First-principles data

As measured, ZnS (zincblende, F-43m) has a band gap of 3.66 eV (300 K, direct). At the PBEsol level, zinc sulphide in P6<sub>3</sub>mc, no. 186 shows a calculated band gap of 2.10 eV.

According to LAK, GeSb<sub>2</sub>S<sub>2</sub>Te<sub>2</sub> in R3m, no. 160 has a calculated band gap of 0.21 eV.